First-principles data

Formula & Space group & Functional & Result \\
\hline
Cs$_{2}$F$_{12}$KMo$_{3}$ & R$\bar{3}$m & r2SCAN+U & average spin moment m$_{s}$ per Mo site including the moments it induces 3 μ_B \\
KNaMoBr6 & P-31c & r2SCAN+U+rVV10 & average spin moment m$_{s}$ per Mo site including the moments it induces 2 μ_B \\
PdRhV & Cmcm & DFT (r2SCAN) & average spin moment m$_{s}$ per V site including the moments it induces 0.74 μ_B \\
TlCrF4 & C2/c & r2SCAN+U & average spin moment m$_{s}$ per Cr site including the moments it induces 3 μ_B \\